{"formula": "cubic GaN(110) surface", "case": "6.4 Å film", "experimental value": "GaN (wurtzite, P63mc): electron affinity 4.2 eV", "xc": "PW91", "electron affinity [eV]": 4.29}
{"formula": "MoSe5Te3W3", "sg": "P3m1, no. 156", "case": "neutral antisite Se on the Te sublattice (Se_Te) (site 2 of 3), 36-atom cell, from the pure elements", "xc": "MACE-MPA-0 (machine-learned potential)", "remark": "doubtful: it includes the strain energy of another functional's geometry", "formation energy [eV]": -0.91}